DFT results

[LAK on r2SCAN geometries] amorphous InGaZnO4 of low density (4.75 g/cm³), O atom (neighbours Ga at 1.87 Å (which has 4 O), In at 2.09 Å (5 O), In at 2.21 Å (5 O), In at 2.54 Å (4 O); 2.4 Å from the defect) at an O vacancy (charge 0; the missing O was bonded to 2 In and 1 Ga; nearest metals Ga at 1.9 Å, In at 1.9 Å, In at 2.4 Å, Zn at 3.3 Å and Zn at 3.4 Å) (remark: such values missed their lab check; a learned potential made the glass; the structure isn't a minimum in HSE06): ¹⁷O quadrupolar coupling constant C_Q = 3.37 MHz, electric field gradient asymmetry parameter = 0.30